DFT results

According to r2SCAN ΔSCF on r2SCAN+rVV10 geometries, a C atom (in C5H9O2; bonded to 2 O and C) of reacted tBuCOOH (split into C5H9O2 (on Si) and H (on O)) on dried a-SiO₂ with strained, exposed Si atoms and 1.4 free OH groups per nm² (coverage 0.69 per nm²) (remark: its lab check passed, but had no case like this; one small patch, and a learned potential made the glass; the surface is metastable, as it has a lower form; other products may be lower; less sure, as electrons probably drifted into a level that the hole pulls down) has a C 1s binding energy (referenced to the vacuum level of the adsorbate-free surface, calibrated to one measured line) of 294.75 eV. According to PBE0-D3(BJ)//ωB97X-D3(BJ), the gas-phase dissociative ionization e⁻ + InMe(NH3) → InMe⁺ + NH3 + 2 e⁻ (remark: not checked against measurements) has a thermodynamic threshold energy at 0 K of 7.63 eV. According to HSE06 on r2SCAN geometries, an O atom (bonded to 3 In and 1 Zn; to 2 In and 1 Zn without the defect; 2.90 Å from the defect) at an O vacancy (charge 0; the missing O was bonded to 2 In and 2 Zn; nearest metals In at 2.0 Å, Zn at 2.0 Å, Zn at 2.1 Å, In at 2.4 Å and Zn at 3.4 Å) in amorphous In-Zn oxide (In:Zn = 1:2) (remark: such values missed their lab check; a learned potential made the glass; it may ionize in a larger cell) has a ¹⁷O C_Q of 3.79 MHz. At the rev-vdW-DF2 level, chlorine loss from adsorbed SiClF₂ (SiClF₂* → SiF₂* + Cl*) on the Ni/Si-terminated NiSi(010) slab with bulk axes b < a < c shows a dTS(Si-Cl), breaking bond of 2.81 Å, a magnitude of the imaginary frequency at the transition state in the rigid-slab approximation of 40 cm-1, a net Bader charge of the adsorbate at the transition state of -0.50 e and a zero-point energy contribution to the forward activation barrier of -0.03 eV. At the r2SCAN + T-matrix level, the point defect Sn_{As} in InAs (charge -1) (remark: not checked against measurements; the defect's scattering is probably a little low; a weak resonance can come from the cell's size; the host's gap nearly or wholly closes in this functional) shows a resonance frequency for phonon scattering of 1.3 THz. According to ωB97M-V//ωB97X-D3(BJ), dissociative ionization of gaseous GaClI₂ into GaI₂ + Cl⁺ + 2 e⁻ by electron impact (remark: not checked against measurements) has a thermodynamic threshold energy at 0 K of 16.95 eV. At the scalar-relativistic CCSD(T) level, an isolated system of one neutral carbon atom and one neutral titanium atom (lowest electronic state found, relative to the separate atoms) (remark: not checked against measurements) shows an interaction energy ΔE_int at 1.4 Å of -2.307 eV. At the r2SCAN+rVV10//rev-vdW-DF2 level, the reaction CH3C(O)NCH* + O* → CH3C(O)NC* + OH* on Ir(111) (remark: the same calculation in rev-vdW-DF2 missed its lab check) shows an activation energy relative to the separately adsorbed reactants of 1.62 eV. According to HSE06 ΔSCF on r2SCAN+rVV10 geometries, a C atom (in C3H9Si; bonded to 3 H and Si; one of 3 alike) of the adsorbed product of the step O-H* + SiMe3(NMe2) → O-SiMe3* + HNMe2 on 4H-SiC(0001), with one OH on each top Si atom (coverage 1.02 per nm²) (remark: not checked against measurements; an idealized termination; the product may have lower forms) has a ΔBE(C 1s) vs. C bonded to 3 H and 1 Si in Me3SiNMe2(g) of -0.76 eV. At the transition-state theory on optB88-vdW//r2SCAN+rVV10 level, bis(ethylcyclopentadienyl)ruthenium adsorbed on a full inhibitor layer of 1,2-ethanedithiol (bound by ethanedithiol → C2H5S2* + ½ H2; 3.2 per nm²) on clean (0001) surface of ruthenium (1.57 nm² cell, gas at 10 Pa) (remark: not checked against measurements; with estimated vibrations) shows a log₁₀ of the equilibrium fractional surface coverage of the undissociated molecule at 250 °C, reactions excluded of -6.6. According to HSE06, the (Ti_{Zr}–v_{Zr}) defect complex in baddeleyite (ZrO₂) (in its lowest form at each charge) (remark: not checked against measurements) has a relaxation volume in charge state -4 with the Fermi level at the valence band maximum of 5.4 Å^3, a charge-state -4 relaxation volume, Fermi level pinned to the conduction band edge of 7.7 Å^3, a sensitivity of the defect formation energy to biaxial tensile strain in the (001) plane, charge state -4, electron chemical potential at the VBM of -214 meV/% and a formation energy strain slope, uniaxial tension ∥ [100], q = -4, EF − E_VBM = 0 of -178 meV/%. At the optB88-vdW//rev-vdW-DF2 level, SiI₃N(CH₃)₂ on the Si-terminated (111) surface of C54-phase TiSi₂ (remark: the same calculation in rev-vdW-DF2 missed its lab check on binding energies) shows a G_ads (harmonic), 10 Pa, 200 °C of 0.46 eV, a G_ads (harmonic), 10 Pa, 300 °C of 0.75 eV and a G_ads (harmonic), 10 Pa, 400 °C of 1.05 eV. According to r2SCAN+rVV10, the nonpolar orthorhombic Pbcn polymorph of HfO₂ at an Mn cation fraction of 6.25% and a compensating O-vacancy site fraction of 3.12% (stress-free, one quasi-random Hf30Mn2O62 cell) (remark: not checked against measurements) has a pseudocubic short-axis length of 4.945 Å, a bpc (apc ≤ bpc ≤ cpc) of 5.188 Å and a maximum pseudocubic lattice parameter of 5.626 Å. At the scalar-relativistic CCSD(T) level, an isolated system of one neutral nickel atom and one neutral platinum atom (lowest electronic state found, relative to the separate atoms) (remark: not checked against measurements; lacks spin-orbit coupling, which matters here; less sure, as one determinant describes the pair poorly) shows an interaction energy ΔE_int at 1.5 Å of 12.11 eV, an interaction energy ΔE_int at 1.8 Å of -0.055 eV and an interaction energy ΔE_int at 2 Å of -2.131 eV. At the ωB97M-V//ωB97X-D3(BJ) level, the gas-phase dissociative electron attachment e⁻ + NiCl2(py) → NiCl(py)⁻ + Cl (py: pyridine) (remark: not checked against measurements; spin-contaminated) shows a thermodynamic threshold energy at 0 K of 2.38 eV. At the rev-vdW-DF2 level, adsorbed Pt(CH₂CHCH₂)₂ on the Si-terminated (011) facet of PtSi (axes chosen so that b < a < c) shows a closest Pt(ads)–Si(surf) contact of 2.38 Å, a nearest-neighbour distance from adsorbate Pt to surface Pt of 2.89 Å, a closest C(ads)–Si(surf) contact of 1.90 Å, a max. Pt-C bond length (adsorbate) of 2.38 Å and a longest C-C bond length in the adsorbate of 1.50 Å. At the HSE06 on r2SCAN geometries level, the Lomer edge dislocation in BP (F-43m) (Burgers vector 1/2⟨110⟩, line along ⟨110⟩, glide plane (001), core structure: 5/7 ring, dipole array with cores 15 Å apart) (remark: this method missed its lab check; the crystal between the cell's cores is strongly sheared) shows a HOMO position above bulk Ev, both cores considered, bulk bandgap 1.96 eV of 0.29 eV and an E_LUMO − E_VBM(bulk), lowest over both cores (bulk Eg = 1.96 eV) of 1.24 eV. According to HSE06+rVV10 on r2SCAN+rVV10 geometries, one Co atom on free-standing monolayer 1H-MoSe2 with a vacancy of one Mo and three of its Se neighbours (cut from the upper face) (remark: the same calculation in r2SCAN+rVV10 missed its lab check) has a −ΔE_ads at the most stable site, relative to the free atom of 3.89 eV and a ΔE_min (ref. adatom on pristine sheet) of -2.77 eV. According to B2GP-PLYP-D3(BJ)//ωB97X-D3(BJ), the gas-phase dissociative electron attachment e⁻ + Ru(allyl)2(cod) → Ru(allyl)(cod)⁻ + allyl (cod: 1,5-cyclooctadiene) (remark: not checked against measurements) has a thermodynamic threshold energy at 0 K of 1.34 eV. At the r2SCAN+rVV10 level, a (0001) slab in vacuum with 3 cation layers cleaved from bulk wurtzite GaN (space group P6_3mc) (2×2 cell, with 3 × (F⁻ added on the positive face and H⁺ added on the negative face) per 35 Å² cell) (remark: not checked against measurements) shows a cation interlayer relaxation Δd_1,2 vs. bulk (counted from the P+ surface) of -0.1 % and a cation interlayer relaxation Δd_2,3 vs. bulk (counted from the P+ surface) of 0.2 %. At the LAK on r2SCAN geometries level, interstitial H (charge 0; as H on metal; nearest metals Zn at 1.6 Å, Zn at 1.7 Å, Zn at 2.6 Å, Zn at 2.7 Å and Ga at 3.3 Å) in non-crystalline Ga-Zn oxide of metal composition Ga:Zn = 1:5 (remark: not checked against measurements; a learned potential made the glass; the structure isn't a minimum in HSE06; this form is never the stable one in HSE06) shows an In, Ga and H hyperfine-induced ESR width (SD of the full spectrum about its centre) of 5.7 mT, an overall ESR hyperfine broadening from In, Ga and H nuclei (standard deviation σ, single dominant nucleus excluded) of 1.4 mT and a spin participation number divided by the number of atoms in the cell (N ≈ 150) of 0.117. According to transition-state theory on rev-vdW-DF2//r2SCAN+rVV10, the reaction O-H* + MoCl5 → O-MoCl4* + HCl at a full inhibitor layer of 1-octanethiol (bound by OctSH + OH* → C8H17S* + H2O; 4.5 per nm²) on amorphous Al2O3 with 7.2 OH per nm² (1.11 nm² cell, gas at 10 Pa) (remark: not checked against measurements; a higher saddle may lie on the way; from a constrained structure, not a true saddle; one patch of a glass that a learned potential made; the separated products may be too high; the slab has a lower form; with estimated vibrations) has a log10(r_net / s⁻¹) per site at 250 °C, competing reactions neglected of -24.1, a log10(r_net / s⁻¹) per site at 400 °C, competing reactions neglected of -19.3 and a log10(r_net / s⁻¹) per site at 550 °C, competing reactions neglected of -16.2. At the PBEsol on rescaled r2SCAN geometries level, a free-standing wire, 0.6 nm across and running along [100], of tetragonal Al₂Cu (I4/mcm) (12 atoms per repeat, as Al8Cu4) (remark: not checked against measurements; partly reconstructed from the ideal cut) shows an energy per atom relative to the bulk crystal at 0 K of 0.960 eV/atom and an excess energy per unit nominal surface area at 0 K of 1.61 J m-2. According to LC-ωPBE-D3(BJ)/SMD//B3LYP-D4, F⁻ attack on a Ge(SiH₃)(OH)₂-SiH₃ cluster representing SiGe with Ge–Si bond rupture in aqueous medium (2 further explicit waters, etchant at 1 mol/L, associative path) (remark: this method missed its lab check) has a relative Gibbs energy of the post-reaction complex (25 °C, separated reactants as zero) of -4.8 kJ mol⁻¹.